DFT results

GaInSe3 (R32, rhombohedral)
functional: GGA-PBEsol
remark: doubtful
average DOS within approximately ±0.2 eV of the Fermi level: 0.026 states/eV per atom

NbW (P4/nmm)
functional: GGA-PBEsol
average DOS within approximately ±0.2 eV of the Fermi level: 0.633 states/eV per atom

MoTiHf2Si4 (Pm, monoclinic), biaxially strained by +1% in the (001) plane
functional: WC
average DOS within approximately ±0.2 eV of the Fermi level: 0.565 states/eV per atom

Fe3CoPtNi (P4mm), -1% biaxial strain in the (001) plane
functional: GGA-PBEsol
average DOS within approximately ±0.2 eV of the Fermi level: 0.980 states/eV per atom
spin polarisation in the vicinity of the Fermi level: -62.14 %
maximum spin magnetic moment on a single atom: 2.724 Bohr magnetons
E_strain: 1.361 meV per atom
average in-plane normal stress (+ tensile, − compressive): -1.564 GPa

CuAu2Pd2Co (Pm, monoclinic)
functional: GGA-PBE
remark: doubtful
average DOS within approximately ±0.2 eV of the Fermi level: 0.864 states/eV per atom

GeTaCSn (Pmm2)
functional: GGA-PBEsol
average DOS within approximately ±0.2 eV of the Fermi level: 0.512 states/eV per atom
mean Fermi speed: 4.661 10⁵ m/s

carborundum (P-6m2, hexagonal)
functional: r²SCAN
average DOS within approximately ±0.2 eV of the Fermi level: 0.262 states/eV per atom
mean Fermi speed: 11.40 10⁵ m/s
relative energy vs. the wurtzite polymorph: 1476 meV per atom

SnAuLi2 (F-43m, cubic), biaxially strained by -1.2% in the (111) plane
functional: r²SCAN
average DOS within approximately ±0.2 eV of the Fermi level: 0.241 states/eV per atom
mean Fermi speed: 10.88 10⁵ m/s
E_strain: 2.836 meV per atom
average in-plane normal stress (+ tensile, − compressive): -1.784 GPa

PdPtGeSi (Pm, monoclinic)
functional: rev-vdW-DF2
average DOS within approximately ±0.2 eV of the Fermi level: 0.246 states/eV per atom

Sn2Cu3Ni3 (Amm2, orthorhombic), biaxially strained by -4.5% in the (001) plane
functional: GGA-PBE
average DOS within approximately ±0.2 eV of the Fermi level: 0.547 states/eV per atom
E_strain: 35.03 meV per atom
average in-plane normal stress (+ tensile, − compressive): -8.654 GPa

TiSSe, two-dimensional (2D) nanosheet, uniaxial strain of +2.4% in the sheet plane, transverse to the shortest primitive vector
functional: LDA (VWN)
average DOS within approximately ±0.2 eV of the Fermi level: 0.256 states/eV per atom

NbZrSr2O6 (P4/mmm, tetragonal), at a pressure of 6 GPa
functional: GGA-PBE
average DOS within approximately ±0.2 eV of the Fermi level: 0.203 states/eV per atom